According to r2SCAN+SOC, a neutral lanthanum antisite on the zinc site (La_Zn) in LaZnGa₃ [P-1] (30-atom cell, from the pure elements) (remark: doubtful: it includes the strain energy of another functional's geometry) has a formation energy of 0.15 eV. At the DFT (LDA) level, a neutral Pt vacancy in W2Ir5Pt [Amm2] (32-atom cell, from the pure elements) (remark: doubtful: it includes the strain energy of another functional's geometry) shows a formation energy of 2.54 eV. According to DFT-r2SCAN, the (010) surface of Ti5As2S [Pbam] (15.1 Å film) has a γ_surf of 2.00 J/m^2. At the DFT-PBEsol level, a gadolinium substitutional on lanthanum (Gd_La) in SrLaRh₅As₂ [P4/mmm] (1 in 4) shows a DOS within ~0.4 eV of EF of 0.526 states/eV per atom, a spin polarization near EF of 0.60 %, a total spin magnetic moment of the cell of 7.032 Bohr magnetons and a highest spin moment of any atom of 6.930 Bohr magnetons. According to rVV10, a silver substitutional on tin (Ag_Sn) (site 1 of 2) in SnS₂ [R-3m] (1 in 12) has an energy of substitution of 2.46 eV. According to optPBE-vdW, VCrCl₄I₂ [C2/m] (remark: not the ground state) has an average volume per atom of 29.2 Å^3/atom. At the r2SCAN+D3(BJ) level, a nitrogen substitutional on oxygen (N_O) (2-fold site) in CuSO₃ [C2/m] (1 in 18) shows a total spin magnetic moment of the cell of 1 Bohr magnetons and a highest spin moment of any atom of 0.620 Bohr magnetons. According to DFT-r2SCAN, La4Co3NiO10 [P-1] has a formation energy of -2.52 eV atom⁻¹. According to DFT-r2SCAN, Pt₂GaSi [P2₁/m] has a lattice constant a of 5.582 angstrom, a lattice constant b of 3.541 angstrom, a c-axis lattice parameter of 6.256 angstrom, a crystallographic density Dx of 13.11 g/cm3, a mean NN distance of 2.446 angstrom and a conventional unit cell angle β of 90.31 deg. At the DFT-PBEsol level, a tin substitutional on aluminum (Sn_Al) in UPtAl [P-62m] (1 in 9) shows a DOS within ~0.4 eV of EF of 1.858 states/eV per atom, a spin polarization near EF of 67.04 %, a total spin magnetic moment of the cell of 18.51 Bohr magnetons and a highest spin moment of any atom of 1.831 Bohr magnetons. At the PBEsol+DMFT level, Fe2Pd4Ni5 [C2/m] shows a largest paramagnetic-state d-shell local moment at long times of 2.741 Bohr magnetons and a maximum instantaneous local moment of a d shell of 2.905 Bohr magnetons. According to HISS, a selenium substitutional on fluorine (Se_F) (site 2 of 3) in BaBOF₃ [P2₁/c] (1 in 24) (remark: doubtful: the cell isn't fully relaxed) has a theoretical widest DOS gap near the Fermi level EF of 3.926 eV, a theoretical HOMO-LUMO energy gap ΔEHL of 2.166 eV, a total spin magnetic moment of the cell of 1 Bohr magnetons and a highest spin moment of any atom of 0.766 Bohr magnetons. According to DFT-PBEsol, the (100) surface of La3GeS2 [Immm] (8.5 Å film) has a DOS within ~0.2 eV of EF of 0.557 states/eV per atom. According to HSE12s, the (110) surface of CaSc4Pd5 [P4/mmm] (9.4 Å film) has a DOS within ~0.2 eV of EF of 0.535 states/eV per atom. At the MACE-MPA-0 (machine-learned potential) level, CaZnSn [Pnma] shows a Voigt–Reuss–Hill shear modulus of 28.23 GPa, a VRH Young's modulus of 69.84 GPa, an isotropic Poisson ratio (VRH) of 0.237, a vL (polycrystal) of 3.991 km/s, an isotropic aggregate VS of 2.343 km/s and an elastic Debye temperature θD of 267.6 K. At the mBEEF level, HfTiAg₁₀ [I4/mmm] shows an average volume per atom of 17.6 Å^3/atom. According to PBEsol+DMFT, MnFe3CoNi [P4mm] has a largest paramagnetic-state d-shell local moment at long times of 1.713 Bohr magnetons, a maximum instantaneous local moment of a d shell of 2.346 Bohr magnetons and a quasiparticle mass enhancement of 2.531. According to DFT-HSE06, a neutral gallium-site vacancy (V_Ga) (site 5 of 6) in Ga₆P₃As₂Sb [Cm] (36-atom cell, from the pure elements) (remark: doubtful: it includes the strain energy of another functional's geometry) has a formation energy of 3.94 eV. According to rev-vdW-DF2, W₂V₂S₅Te₃ [Pm] has an average volume per atom of 20.7 Å^3/atom. At the DFT-HSE06 level, the Zr₂PdAl (110) surface [P4/mmm] (8.5 Å film) shows a theoretical E_gap of 0.00 eV. At the DFT-PBEsol level, a neutral magnesium antisite on the gallium site (Mg_Ga) in MgPdGa [I4mm] (27-atom cell) shows a DOS within ~0.4 eV of EF of 0.304 states/eV per atom. According to DFT-PBEsol, the (010) surface of Fe4Ni5 [Immm] (17.6 Å film) (remark: doubtful: a label or description may not fit the structure that was computed) has a magnetic moment per atom of 1.57 μB per atom. At the HSEsol level, the MgSc₂B₆ (10-10) surface [P6/mmm] (14.0 Å film) shows a theoretical E_gap of 0.00 eV. At the DFT-HSE06 level, the BaMg₂AuSi (100) surface [I4mm] (6.8 Å film) shows an electron work function of 3.48 eV. According to MACE-MPA-0 (machine-learned potential), a neutral germanium antisite on the cobalt site (Ge_Co) (6-fold site) in Zr₄Co₇Ge₆ [Im-3m] (34-atom cell, from the pure elements) has a formation energy of 2.55 eV. According to DFT-HSE06, a cobalt substitutional on rhodium (Co_Rh) in ScRhTe [F-43m] (1 in 8) (remark: doubtful: it includes the strain energy of another functional's geometry) has an energy of substitution of 1.93 eV. At the DFT-r2SCAN level, a neutral plutonium-site vacancy (V_Pu) in PuTe₂ [P4/nmm] (24-atom cell, Te-rich) (remark: doubtful: the cell isn't fully relaxed) shows a formation energy of 0.35 eV. According to DFT-r2SCAN, WAl [Fd-3m] has a DOS within ~0.2 eV of EF of 0.190 states/eV per atom and a mean Fermi velocity ⟨vF⟩ of 4.495 10⁵ m/s. According to DFT-r2SCAN, Co₃Pd [P6₃/mmc] has a DOS within ~0.2 eV of EF of 0.542 states/eV per atom, a spin polarization near EF of -51.49 % and a highest spin moment of any atom of 2.028 Bohr magnetons. According to MS1, In₃Al₅P₆Sb₂ [Cm] has a DOS within ~0.4 eV of EF of 0.075 states/eV per atom. According to DFT-r2SCAN, SnSi₃Se₈ [C2] has a Voigt–Reuss–Hill shear modulus of 13.99 GPa, a VRH Young's modulus of 34.46 GPa, an isotropic Poisson ratio (VRH) of 0.231, a vL (polycrystal) of 3.119 km/s, an isotropic aggregate VS of 1.843 km/s and an elastic Debye temperature θD of 200.1 K. At the BEEF-vdW level, a (110)-oriented film of Ti₃TaNb (about 10 Å thick (on the ordered crystal's own axes), with Hf for the outermost Nb) shows an electron work function of 3.66 eV.